First-principles data

Calculations on Nb3 Zn1 (Pm-3n) with r2SCAN yield a 11 component of the elastic stiffness tensor in Voigt notation of 295 GPa, a 12 component of the elastic stiffness tensor in Voigt notation of 103 GPa and a 44 component of the elastic stiffness tensor in Voigt notation of 37.4 GPa. Calculations on K1 O3 Pd1 Pr1 (C2/m) with r2SCAN yield a 11 component of the elastic stiffness tensor in Voigt notation of 213 GPa, a 12 component of the elastic stiffness tensor in Voigt notation of 63.7 GPa, a 13 component of the elastic stiffness tensor in Voigt notation of 38.3 GPa, a 22 component of the elastic stiffness tensor in Voigt notation of 260 GPa, a 23 component of the elastic stiffness tensor in Voigt notation of 35.0 GPa and a 33 component of the elastic stiffness tensor in Voigt notation of 84.1 GPa. With r2SCAN, we obtain for Si4 W3 Zr2 (P21/c) a 44 component of the elastic stiffness tensor in Voigt notation of 97.3 GPa, a 55 component of the elastic stiffness tensor in Voigt notation of 105 GPa, a 66 component of the elastic stiffness tensor in Voigt notation of 128 GPa, a 15 component of the elastic stiffness tensor in Voigt notation of -3.0 GPa, a 25 component of the elastic stiffness tensor in Voigt notation of -2.1 GPa and a 35 component of the elastic stiffness tensor in Voigt notation of 12.3 GPa. With r2SCAN, we obtain for Cu1 Pd1 Pt2 (Imma) a 44 component of the elastic stiffness tensor in Voigt notation of 94.1 GPa, a 55 component of the elastic stiffness tensor in Voigt notation of 52.0 GPa and a 66 component of the elastic stiffness tensor in Voigt notation of 101 GPa. With r2SCAN+rVV10, we obtain for Y6SnTe3Se2 (C2/m) a 11 component of the elastic stiffness tensor in Voigt notation of 119 GPa, a 12 component of the elastic stiffness tensor in Voigt notation of 35.9 GPa, a 13 component of the elastic stiffness tensor in Voigt notation of 53.2 GPa, a 22 component of the elastic stiffness tensor in Voigt notation of 119 GPa, a 23 component of the elastic stiffness tensor in Voigt notation of 52.5 GPa and a 33 component of the elastic stiffness tensor in Voigt notation of 103 GPa. With r2SCAN, we obtain for Ca2 P1 Pt2 (C2/c) a 11 component of the elastic stiffness tensor in Voigt notation of 168 GPa, a 12 component of the elastic stiffness tensor in Voigt notation of 77.4 GPa, a 13 component of the elastic stiffness tensor in Voigt notation of 61.1 GPa, a 22 component of the elastic stiffness tensor in Voigt notation of 117 GPa, a 23 component of the elastic stiffness tensor in Voigt notation of 69.0 GPa and a 33 component of the elastic stiffness tensor in Voigt notation of 103 GPa. Calculations on Nb1 Si6 V2 (C222) with r2SCAN yield a 44 component of the elastic stiffness tensor in Voigt notation of 143 GPa, a 55 component of the elastic stiffness tensor in Voigt notation of 142 GPa and a 66 component of the elastic stiffness tensor in Voigt notation of 154 GPa. Calculations on Au3 Cu4 Zn1 (Immm) with r2SCAN yield a 44 component of the elastic stiffness tensor in Voigt notation of 56.1 GPa, a 55 component of the elastic stiffness tensor in Voigt notation of 51.2 GPa and a 66 component of the elastic stiffness tensor in Voigt notation of 66.0 GPa. Calculations on Cu1 Gd1 O8 W2 (P-1) with r2SCAN yield a 24 component of the elastic stiffness tensor in Voigt notation of 7.0 GPa, a 25 component of the elastic stiffness tensor in Voigt notation of 10.0 GPa, a 26 component of the elastic stiffness tensor in Voigt notation of -4.0 GPa, a 34 component of the elastic stiffness tensor in Voigt notation of -6.2 GPa, a 35 component of the elastic stiffness tensor in Voigt notation of 5.0 GPa and a 36 component of the elastic stiffness tensor in Voigt notation of 7.2 GPa. Calculations on Ag1 As4 La2 Pd3 (P-4m2) with r2SCAN yield a 11 component of the elastic stiffness tensor in Voigt notation of 148 GPa, a 12 component of the elastic stiffness tensor in Voigt notation of 80.5 GPa, a 13 component of the elastic stiffness tensor in Voigt notation of 90.9 GPa, a 33 component of the elastic stiffness tensor in Voigt notation of 147 GPa, a 44 component of the elastic stiffness tensor in Voigt notation of 41.3 GPa and a 66 component of the elastic stiffness tensor in Voigt notation of 25.2 GPa. Calculations on CuZn2(PO4)2 (P-1) with r2SCAN yield a 11 component of the elastic stiffness tensor in Voigt notation of 207 GPa, a 12 component of the elastic stiffness tensor in Voigt notation of 78.9 GPa, a 13 component of the elastic stiffness tensor in Voigt notation of 65.7 GPa, a 22 component of the elastic stiffness tensor in Voigt notation of 144 GPa, a 23 component of the elastic stiffness tensor in Voigt notation of 72.7 GPa and a 33 component of the elastic stiffness tensor in Voigt notation of 137 GPa. Calculations on CaMoO3 (P21/c) with r2SCAN+U yield a 44 component of the elastic stiffness tensor in Voigt notation of 110 GPa, a 55 component of the elastic stiffness tensor in Voigt notation of 83.9 GPa, a 66 component of the elastic stiffness tensor in Voigt notation of 67.1 GPa, a 15 component of the elastic stiffness tensor in Voigt notation of -17.2 GPa, a 25 component of the elastic stiffness tensor in Voigt notation of 6.2 GPa and a 35 component of the elastic stiffness tensor in Voigt notation of -0.3 GPa. With r2SCAN, we obtain for Ag1 F6 Pt1 (P-1) a 45 component of the elastic stiffness tensor in Voigt notation of -1.9 GPa, a 46 component of the elastic stiffness tensor in Voigt notation of 5.8 GPa and a 56 component of the elastic stiffness tensor in Voigt notation of 6.5 GPa. Calculations on Y4GeSeS2 (P2/m) with r2SCAN yield a 44 component of the elastic stiffness tensor in Voigt notation of 70.3 GPa, a 55 component of the elastic stiffness tensor in Voigt notation of 70.6 GPa, a 66 component of the elastic stiffness tensor in Voigt notation of 56.3 GPa, a 15 component of the elastic stiffness tensor in Voigt notation of -22.5 GPa, a 25 component of the elastic stiffness tensor in Voigt notation of 21.6 GPa and a 35 component of the elastic stiffness tensor in Voigt notation of 1.3 GPa. Calculations on ordered AuSe0.5S0.5 (Cm) with r2SCAN+rVV10 yield a 46 component of the elastic stiffness tensor in Voigt notation of 4.3 GPa. With r2SCAN+rVV10, we obtain for C6H6CdINO3 (P-1) a 24 component of the elastic stiffness tensor in Voigt notation of -1.9 GPa, a 25 component of the elastic stiffness tensor in Voigt notation of -2.7 GPa, a 26 component of the elastic stiffness tensor in Voigt notation of -15.7 GPa, a 34 component of the elastic stiffness tensor in Voigt notation of -1.8 GPa, a 35 component of the elastic stiffness tensor in Voigt notation of -4.6 GPa and a 36 component of the elastic stiffness tensor in Voigt notation of 0.4 GPa.